Task: estimate the r2SCAN+rVV10 result for the reaction Si3H8(g) + H* → SiH3* + Si2H6(g) (exchange with a surface group; the molecule's Si atom gives one of its own H atoms to the leaving group, and takes the surface's) at a surface Si atom at a step's edge on stepped H-covered Si(001)-(2×1) with SB steps of the nonrebonded type (lateral cell area of 4.73 nm²).
Answer: d(Si-Si) of the new bond, product 2.35 angstrom and interatomic distance of the newly created Si-H bond in the reaction product 1.49 angstrom